DFT results

According to r2SCAN+rVV10, the polar Pca2₁ phase of HfO2 with 6.25 cat.% La and compensating vacancies on 1.56% of O sites ((111) layer under equibiaxial strain of -2%, one Hf30La2O63 special quasi-random cell, domain-wall-free switching with interchange of spacer and polar sublayers) has a mean distance moved by the anions relative to the cations of 0.566 angstrom and an average dynamical charge per anion along the switching path of -1.95 e.

At the HSE06 on r2SCAN geometries level, an O atom (bonded to 2 In and 1 Zn; 3.19 Å from the defect) at an O vacancy with one H 2.5 Å away (charge -1; as H on metal; the missing O was bonded to 1 In and 3 Zn; the metals nearest to the vacant site are In at 1.6 Å, Zn at 1.8 Å, Zn at 1.8 Å, Zn at 2.1 Å and In at 3.4 Å) in amorphous indium-zinc oxide (1:2 In:Zn) (remark: such values missed their lab check; a learned potential made the glass; it may ionize in a larger cell; metals trap two of the electrons, and in HSE06 such forms are almost never as stable as charge +1) shows a ¹⁷O quadrupolar coupling constant C_Q of 2.73 MHz.

At the r2SCAN on PBEsol geometries level, W30Si45N25 with an amorphous structure (quenched from the melt) (remark: not fully relaxed; a learned potential made the glass) shows an approximate W contribution to the projected density of states at the Fermi level of 81 %, an approximate Si contribution to the projected density of states at the Fermi level of 12 % and an approximate N contribution to the projected density of states at the Fermi level of 7 %.

At the PBE0-D3(BJ) on r2SCAN+rVV10 geometries level, one Ar atom in amorphous MgSiO3 network (remark: not checked against measurements; a learned potential made the glass) shows an E_sol (most stable site, vs. free gas, < 0 if bound, median of 5 cells) of 0.31 eV.

According to LAK on r2SCAN geometries, a Zn atom (bonded to 4 O; 3.23 Å from the defect) at interstitial H (charge -1; as a hydroxyl; nearest metals Ga at 2.3 Å, In at 2.7 Å, Zn at 2.7 Å, In at 2.9 Å and In at 3.0 Å) in amorphous multicomponent oxide with In, Ga and Zn cations in a mole ratio of 2:1:3 (remark: such values missed their lab check; a learned potential made the glass; the structure isn't a minimum in HSE06; it may ionize in a larger cell; metals trap two of the electrons, and in HSE06 such forms are almost never as stable as charge +1; the sign means little, as η is near 1) has a ⁶⁷Zn C_Q of 12.6 MHz.

At the r2SCAN ΔSCF on r2SCAN+rVV10 geometries level, a surface O atom (bonded to H and Hf, and to Ti of the adsorbate; accepting an H bond from O; 1.7 Å below the adsorbate-free surface's top heavy atom) beside the adsorbed product of the step O-H* + Ti(OiPr)4 → O-Ti(OiPr)3* + iPrOH on amorphous HfO2 with 6.7 OH groups/nm² (at a coverage of 0.84/nm²) (remark: its lab check passed, but had no case like this; one small patch, and a learned potential made the glass; the product may have lower forms) shows an O 1s BE (vs. E_vac of the adsorbate-free surface, one-point calibration to experiment) of 536.28 eV, an oxygen 1s core-electron binding energy shift (ΔCEBE) from the same level in the substrate of 1.93 eV, an O 1s CLS in the initial-state approximation, relative to the substrate peak of 1.06 eV and a relaxation contribution to the O 1s chemical shift with respect to the substrate peak of 0.87 eV.

According to PBE0-D3(BJ)//ωB97X-D3(BJ), the gas-phase ligand exchange GeH4 + TiCl4 → GeH3Cl + TiHCl3 (remark: not checked against measurements) has an enthalpy barrier at 298 K with respect to the free reactants on the singlet potential energy surface of 132.1 kJ mol⁻¹.

According to HSE, a vanadium-for-Al substitution in rhombohedral perovskite LaAlO3 has a nearest-neighbour distance d_NN of V (neighbour: O), charge -1 of 2.03 angstrom and a V displacement from the ideal lattice site, charge state -1 of 0.00 angstrom.

At the r2SCAN+rVV10 level, the band of the Si-O stretch of OH bonded to Hf and Si (mixed with the torsion of OH bonded to Si; 2 modes per cell) at the reacting site before the step Hf-O-H* + SiCl4 → Hf-O-SiCl3* + HCl (earlier: HfCl4 binds at O-H and loses Cl as HCl, then H2O replaces the grafted group's Cl with OH, releasing HCl (three times)) on low-cristobalite SiO2(101) (single-silanol coverage: 4.9 nm⁻²) (computational cell 1.6 nm² in area) shows a mean bond distance of the stretching bonds of 1.668 angstrom, a Cartesian IFC between the bonded atoms in the bond direction of 19.9 eV/Å² and an assigned motion's contribution to the vibrational band of 47 %.

According to r²SCAN, Si on In's site next to a vacancy of Ga in CuAu-I ordered InGaAs2 (space group P-4m2) (In and Ga in alternate (001) planes (the real alloy is mostly random), charge -2, C1 symmetry, local vibrational mode: the 2nd highest of 3) has a ²⁸Si→³⁰Si isotope shift of the harmonic frequency for the defect's Si atom of -9.3 cm^-1.

According to rev-vdW-DF2, an ordered monolayer of the alkyne C12H5F17 (R-C≡CH → RCC* + ½ H2, R = 1H,1H,2H,2H-perfluorodecyl) on (111) face of bare nickel (molecules packed at 2.75 per nm², 1 to a cell) (remark: this kind of calculation missed its lab check; such changes were mostly too negative) has a work function shift ΔΦ on coating of 0.15 eV.

According to r²SCAN, an Y-for-Ni substitution (YNi) in Ni2Si (space group #62) (most stable of the symmetry-inequivalent sites) (remark: not checked against measurements) has an Y impurity formation energy, referenced to bulk Y and bulk Ni of 2.16 eV.

At the r²SCAN level, an In atom (bonded to 5 O; 3.56 Å from the defect) at an O vacancy (charge 0; the missing O was bonded to 1 In and 2 Ga; nearest metals Ga at 1.5 Å, In at 1.8 Å, Ga at 2.3 Å, Ga at 3.2 Å and Ga at 3.4 Å) in amorphous indium-gallium oxide (1:5 In:Ga) (remark: not checked against measurements; a learned potential made the glass; with the core hole its sign may differ) shows an initial-state ΔBE(In 1s) vs. the In mean in the defect-free film of 0.16 eV and an In 1s binding energy shift in the initial-state approximation, relative to the same atom without the defect of -0.25 eV.

At the r2SCAN+rVV10 level, the reaction Si3H8(g) → Si3H7* + H* (dissociative adsorption) at the two atoms of one dimer (bare Ge and bare Ge) on 2×1 reconstruction of the clean Ge(001) surface (slab model with a 2.56 nm² lateral cell) (remark: not checked against measurements) shows an adsorption energy before reaction, E(adsorbed) − E(separated) of -0.75 eV and an energy of reaction, from isolated reactants to product of -1.97 eV.

According to RPBE//rev-vdW-DF2, the surface reaction ZrCpCl3* + Al(CH3)2Cl* → ZrCpCl2* + Al(CH3)2Cl2* on the Al-terminated (110) surface of D0_23 ZrAl3 (remark: further bonds break past the saddle) has a transition-state energy relative to the separately adsorbed reactants of 1.18 eV.

At the PBEsol on r2SCAN geometries level, a single Sn impurity in organosilicate low-k glass (SiCOH) with one methyl group for each three Si (in the 0 charge state, mean over the most stable site of each cell) (remark: not checked against measurements; the glass is a bond-switching model) shows a solution energy with bulk tin as the reference state of 2.41 eV and a solution energy referenced to the isolated Sn atom of -1.16 eV.

At the PBEsol on HSE06 geometries level, an O vacancy with added 2 F (charge +2; 1.5 Å into the amorphous HfO2 from the interface; nearest its centre are F at 0.9 Å, F at 1.8 Å and Hf at 1.9 Å) in a stack of amorphous InGa3Zn2O8 capped with amorphous HfO2 (remark: atoms' shifts narrowly missed their lab check; one small model of the interface; includes a wider rearrangement of the stack) shows a defect-induced initial-state O 1s binding-energy shift for one atom 3.2 Å from the defect center (3rd highest value among 3 site types at that distance) of 0.12 eV, an initial-state O 1s core-electron binding energy shift (ΔCEBE) induced by the defect on one atom lying 3.2 Å from its centre, the 2nd of 3 classes at that radius from highest to lowest value of 0.18 eV, a defect-induced ΔE_B(O 1s) (initial state, one atom 3.2 Å from the defect center, highest of 3 distinct values there) of 0.53 eV, a defect-induced initial-state ΔE_B(Hf 4f) for one atom at a distance of 3.2 Å from the defect center of 0.45 eV, a defect-induced initial-state ΔE_B(O 1s) for one atom at a distance of 3.6 Å from the defect center of 2.97 eV and a defect-induced initial-state ΔE_B(O 1s) for one atom at a distance of 3.8 Å from the defect center of 0.05 eV.

According to r²SCAN, a Ga atom (bonded to 5 O and 1 H; to 5 O without the defect; 1.73 Å from the defect) at interstitial H (charge -1; as H on metal; nearest metals Ga at 1.5 Å, Ga at 1.7 Å, Ga at 2.9 Å, In at 3.0 Å and In at 3.3 Å) in amorphous indium-gallium oxide (1:1 In:Ga) (remark: not checked against measurements; a learned potential made the glass; usually not the lowest form at this charge; without the cell's charged background, about 0.2 eV higher per unit of positive charge; with the core hole its sign may differ) has an initial-state ΔBE(Ga 1s) vs. the Ga mean in the defect-free film of -0.19 eV and a Ga 1s binding energy shift in the initial-state approximation, relative to the same atom without the defect of -0.06 eV.

According to TASK on r2SCAN geometries, C-doped AlAs (F-43m, 6.25% of As sites substituted, 1.4×10²¹ cm⁻³) (periodically doped with neutral impurities, r2SCAN cell parameters from before doping, excluding SOC) (remark: not checked against measurements) has a number of valence-band holes per acceptor of 1.

At the optB88-vdW on rev-vdW-DF2 geometries level, an ordered monolayer of the amine C18H39N (R-NH2 → RNH2*, R = octadecyl) on bare Ru(0001) (3.97 molecules per nm², 1 per cell) (remark: not checked against measurements; noisy by about 0.05 eV) shows a surface work function prior to functionalisation of 5.32 eV.

According to PBEsol (partly with r2SCAN force constants) + T-matrix and Boltzmann transport, a Hf-for-Al substitution (HfAl) in sapphire (Al2O3) (1E20 defects/cc, defect charge -1, free-carrier scattering off) (remark: the same calculation in r2SCAN missed its lab check on dopants that give free carriers; the defect's scattering is probably a little low; may not be converged in the phonon mesh) has a lattice thermal conductivity perpendicular to the c axis at 300 K of 21.8 W/(m·K) and a lattice thermal conductivity along the c axis at 300 K of 22.1 W/(m·K).

At the RPBE ΔSCF on r2SCAN+rVV10 geometries level, a C atom (in C2H5; bonded to 2 H and C, and to 3 Co of the surface; one of 2 alike) of the adsorbed product of the step ZnEt* → Zn* + Et* (earlier: ZnEt2 dissociates at its bond to Et) on clean (0001) surface of cobalt (at a coverage of 1.19/nm²) (remark: its lab check passed, but had no case like this; the product may have lower forms) shows an E_B(C 1s) (E_F = 0, calibrated to one experimental line) of 284.14 eV.

At the LAK ΔSCF on r2SCAN geometries level, an O atom (neighbours Zn at 2.09 Å (which has 4 O), In at 2.11 Å (5 O), Zn at 2.15 Å (5 O), In at 2.17 Å (6 O)) in amorphous indium-zinc oxide (5:1 In:Zn) (undefected host, quenched structure no. 3) (remark: not checked against measurements; a learned potential made the glass) shows an O 1s BE shift vs. mean O BE of the defect-free film of -0.20 eV.

At the r2SCAN on HSE06 geometries level, a vacancy–vacancy defect pair (VO–VO) in zircon (ZrSiO4) (charge -1, spin 1/2, about C2 symmetry, nucleus: O with 1 Si at 1.62 Å and 2 Zr at 2.13 to 2.26 Å, 3.96 Å from the atom with the most spin, mean of 2 alike) (remark: this charge is never the stable one; the sign means little, as η is near 1) shows a ¹⁷O quadrupole coupling constant of -2.56 MHz.